crystal & symmetry & system & theory & remark & result \\
\hline
amorphous AlN & - & reaction Al-N + CH3OH → Al-OCH3 + H-N of one molecule with one Al-N bond, at one 1.9 Å bond picked for a low transition state, with the attacked Al bonded to 4 N, and the leaving N to 5 Al at angles of 85°, 96°, 104° and 133° to the bond & r2SCAN+rVV10 & a learned potential made the glass; other bonds change too & zero-point energy correction to the pre-reaction complex energy (relative to the free gas and the empty glass) 0.13 eV \\
bare Ta(110) & - & reaction CCTBA → CO* + C11H10Co2O5* (dissociative adsorption), 1.23 nm² cell & r2SCAN+rVV10 & - & zero-point vibrational contribution to the activation energy out of the adsorbed precursor state -0.01 eV; ZPE contribution to the saddle-point energy relative to the separated reactants -0.11 eV; zero-point correction to E$_{ads}$ before reaction -0.10 eV; ZPE(product) − ZPE(separated reactants) -0.10 eV \\
AuAl2 & Fm-3m & Cd migration by the vacancy mechanism, on Al's site, paired with a vacancy of Al & optB86b-vdW on r2SCAN geometries & not checked against measurements; activation energies built on it missed their lab check & E$_m$ (3D) 0.91 eV; highest saddle-point energy for solute jumps, relative to the most stable solute–vacancy pair 0.62 eV \\
elementary step HCOOH* → HCOO* + H* on N(CH$_3$)$_2$-covered Mo(321) with 3.6 preadsorbed N(CH$_3$)$_2$ per nm² & - & cell cross-section 1.11 nm^2 & RPBE//rev-vdW-DF2 & - & energy barrier for the surface reaction from the adsorbed initial state 0.55 eV; reverse barrier height, E$_b$,rev, from products at infinite separation on the surface 1.94 eV; transition-state energy relative to that on the clean surface, both referenced to the gas phase 0.44 eV \\
cubic ordered Ga$_{0.875}$Al$_{0.125}$As & F$\bar{4}$3m & iridium dopant on an aluminum site, alloy with ordered site occupancies & DD-RSH-CAM & spin-orbit coupling matters here, and is left out; less sure for a partly filled d or f shell; a charge may not be stable; a lower state may be missing & (+2/+1) CTL above the VBM 0.14 eV; (+2/+1) CTL below the CBM 1.57 eV \\
one adsorbed Mg atom on the bare (110) surface of GaAs & - & - & rev-vdW-DF2 & the same calculation in r2SCAN+rVV10 missed its lab check on metal adatoms & adsorption energy relative to the free atom (negative = bound) -1.292 eV \\
PtSSe (Se-Pt-S from the bottom) on PtSe$_2$ bilayer in AbC CbA stacking & - & stacking written from the bottom layer up, anion sites capitalized, lattice mismatch fully accommodated by strain & r2SCAN+rVV10 & not checked against measurements & stacking energy with respect to AbC AcB 98.86 meV per unit cell; interlayer spacing d (between the facing atomic planes) 3.866 Å; out-of-plane potential difference (top minus bottom, in vacuum) -720.6 mV \\
non-crystalline In–Ga–Zn oxide with [In]:[Ga]:[Zn] = 3:2:1 & - & O atom (bonded to 3 In, 1 Ga and 1 Zn at 2.07 to 2.43 Å), quenched, defect-free, sample ID 5 & LAK on r2SCAN geometries & such values missed their lab check; a learned potential made the glass & ¹⁷O quadrupole coupling C_Q (eQV_zz/h) 1.33 MHz \\
SiMe3Cl adsorbed on amorphous Si3N4 with 4.3 F and 4.3 NH per nm² & - & associative (non-dissociative) adsorption at 0.86 nm⁻² & rev-vdW-DF2//r2SCAN+rVV10 & not checked against measurements; one small patch, and a learned potential made the glass; the surface is metastable, as it has a lower form & adsorption energy, defined as E(adsorbate/surface) − E(surface) − E(free adsorbate) -0.57 eV \\
monolayer PtSSe on monolayer PtS$_2$, S-Pt-Se from the bottom, in AbC BcA stacking & - & stacking written from the bottom layer up, anion sites capitalized, lattice mismatch fully accommodated by strain & HSE06 on r2SCAN+rVV10 geometries & not checked against measurements & calculated electronic band gap 1.75 eV \\
reaction of Br$_2$ with Al(OH)$_2$(NH$_2$)(H$_2$O) in water to give NH$_2$Br and AlBr(OH)$_2$(H$_2$O) & - & 1 mol dm⁻³ in pure water, undissociated forms, no explicit solvent & r2SCAN-D4/SMD//B3LYP-D4 & checked against only a few measurements & Δ$_r$G(25 °C) 34.9 kJ mol⁻¹ \\
substitutional V on the W site in amorphous Ta$_{40}$W$_{35}$Si$_{25}$ & - & mean across local environments, one per site & PBEsol on r2SCAN geometries & not checked against measurements; a learned potential made the glass; only 2 sites gave a value; sites were chosen for an easy hop of the host's atom & binding energy with an adjacent tungsten vacancy, positive when binding is favorable 0.05 eV \\
interstitial hydrogen near the interface between SiO$_2$ and Ge(001) & - & amorphous SiO$_2$ layer, 2.4 Å away from interface 2, bonded to 1 oxygen when the charge is +1 and to 1 hydrogen when it is -1 & TASK & one site in one model; the defect moves or rebonds away from this site; its depth differs with its charge; the same calculation in HSE06 missed its lab check & spacing of the (q/q−1) and (q+1/q) charge transition levels, U_eff = ε(q/q−1) − ε(q+1/q), at q = 0 0.10 eV \\
Pt_Ta in a-Ta$_{50}$C$_{25}$N$_{25}$ & - & mean across local environments, one per site & PBEsol on r2SCAN geometries & not checked against measurements; a learned potential made the glass & E$_f$ of the substitutional defect relative to bulk Pt and bulk Ta 1.77 eV \\
amorphous SnO$_2$ containing an H_i defect & - & charge -1 (hydroxyl), O–Sn bond lengths 2.12 and 2.13 Å, H to next O 2.11 Å & r2SCAN meta-GGA & a learned potential made the glass; this method's wavenumbers just missed their lab check & harmonic O–H stretch wavenumber 3626 cm^-1; bond length d(O-H) 0.971 Å; H Bader charge 0.58 e \\
amorphous In-Ga oxide (In:Ga = 1:2) & - & O atom (bonded to 1 In and 2 Ga; 2.70 Å from the defect) at interstitial H (charge -1; as H on metal; nearest metals In at 1.8 Å, Ga at 2.3 Å, Ga at 2.5 Å, In at 3.0 Å and In at 3.1 Å) & r2SCAN meta-GGA & such values missed their lab check; a learned potential made the glass; usually not the lowest form at this charge & ¹⁷O quadrupole coupling C_Q (eQV_zz/h) 5.59 MHz; quadrupole asymmetry parameter η 0.40 \\
non-crystalline In–Ga–Zn oxide with [In]:[Ga]:[Zn] = 1:3:6 & - & O atom (bonded to 1 Ga and 3 Zn; to 1 Ga and 2 Zn without the defect; 3.35 Å from the defect) at interstitial H (charge +1; as a hydroxyl; nearest metals Zn at 2.3 Å, Zn at 2.4 Å, Zn at 2.5 Å, Zn at 2.6 Å and In at 2.8 Å) & r2SCAN meta-GGA & not checked against measurements; a learned potential made the glass; includes a lasting rearrangement of the glass; without the cell's charged background, about 0.2 eV higher per unit of positive charge; with the core hole its sign may differ & initial-state chemical shift of the O 1s binding energy from its mean in the defect-free film 0.21 eV; initial-state O 1s core-level binding energy shift relative to the same atom in the defect-free structure 0.53 eV \\
α-Al$_2$O$_3$(0001) (hydroxylated, bridging OH: 15.3 nm⁻²) & - & band of the Al-O stretch of OH bonded to two Al and Hf (the higher in wavenumber of 2 such; one mode per cell) at the reacting site before the step O-H* + (O)2HfCl2* → (O)3HfCl* + HCl (earlier: HfCl4 binds at O-H and loses Cl as HCl, then the grafted group loses Cl as HCl to another O-H), supercell cross-section 1.4 nm² & DFT (PBEsol) & not checked against measurements; less sure, as it couples to atoms that were held & IR intensity per cell with the field normal to the surface 23 km/mol \\
4H-SiC & P6$_3$mc & aluminum–boron defect pair ($\mathrm{Al_{Si}}$–$\mathrm{B_{Si}}$), 4H polytype, charge -1, spin 1/2, on the hexagonal site of Si and the quasi-cubic site of Si, about Cs symmetry, nucleus: C with 3 Si at 1.86 Å, with the most spin & DD-PBE0 on HSE06 geometries & - & ¹³C isotropic hyperfine parameter a$_{iso}$ 79.4 MHz; ¹³C anisotropic hyperfine parameter b (A∥ = a + 2b) 53.1 MHz; Voronoi atomic spin population ρ 0.589 electrons \\
wurtzite GaN & - & cadmium–sulfur defect pair ($\mathrm{Cd_{Ga}}$–$\mathrm{S_{N}}$), charge 0, atom: Ga with 3 N at 1.91 to 1.92 Å and 1 S at 2.22 Å, 2.2 Å from the defect & r2SCAN ΔSCF & such values missed their lab check, which had only other elements & Ga 2p core-electron binding energy shift (ΔCEBE) relative to the pristine lattice 0.34 eV; initial-state component of the gallium 2p XPS chemical shift, referenced to the defect-free host 0.47 eV; screening contribution to the Ga 2p binding-energy shift with respect to the pristine crystal -0.13 eV \\
Ge(100)-(2×1):H (one H per dimer atom) with 1.6 O per nm² adsorbed & - & reaction O(g) → O(surface), 1.28 nm^2 surface supercell & r2SCAN+rVV10 & this method missed its lab check on metals; a rebuilt layer, which a real surface needn't reach & coverage-averaged reaction energy, 0 → this coverage -5.46 eV \\
reaction HCOOH* → HCO* + OH* on Ru(0001) precovered with 1.3 dmbd per nm² & - & 1.59 nm² cell, dmbd: 2,3-dimethylbutadiene & RPBE//rev-vdW-DF2 & any barrier to entering the layer is left out & transition-state energy referenced to the vapor-phase reactant 0.43 eV \\
Ga-substituted Pbca ZrO$_2$ (antipolar orthorhombic), Ga/(all cations) = 6.25%, compensating O vacancy site fraction = 1.56% & - & polar-phase (001) in-plane lattice, ε$_∥$ = +3%, this phase in its lowest-energy epitaxial orientation, single quasirandom Zr$_{30}$Ga$_2$O$_{63}$ supercell & HSE06 on r2SCAN+rVV10 geometries & not checked against measurements; the polar phase is strongly distorted & total energy relative to the ferroelectric orthorhombic (Pca2_1) film 18.5 meV per formula unit \\
(101)-oriented α-cristobalite SiO$_2$ with surface concentrations of 2.4 × 10¹⁴ OSi(CH3)3/cm² and 2.4 × 10¹⁴ OH/cm² & - & C atom (in a molecule with no bond to the surface; bonded to 3 H and S) of intact adsorbed MeSO3H, adsorbed at an areal density of 0.61/nm² & HSE06 ΔSCF on r2SCAN+rVV10 geometries & not checked against measurements; one of several forms of this termination & shift in carbon 1s binding energy from that of carbon bonded to 3 H and S in methanesulphonic acid vapour -1.24 eV \\